- alpha-FeP4 (P21/c), (001) surface, ending in P over 2 P and P, from the bulk band edges: DFT (r2SCAN) CBM depth below vacuum 4.15 eV
- As1 Bi1 O5 Pb1 (C2/m, No. 12), (1 1 -1) slab, Pb termination above O, from the bulk band edges: hybrid DFT (HSE06) CBM depth below vacuum 1.88 eV